DFT results

Formula  Symmetry  Functional  Effective mass of electrons [m0]
Ag2In2Zr2TeSe5  Pm  MGGAC  1.16
CdHg₂BeS₄  Cm, #8  r2SCAN meta-GGA  0.15
LiMgAuSe₂  Pccm, #49  r2SCAN meta-GGA  0.64
aluminum thiophosphate (AlPS₄)  I-4, #82  MS-PBEl  0.80
ScWN₃  Pm, #6  AM05  0.21
K₂TlAsCl₆  R3, #146  DFT-LDA  0.59
BaMgS₂  Pmmn, #59  vdW-DF3-opt1  0.49
BaSrLa₂F₁₀  C2, #5  HSE06 hybrid DFT  0.70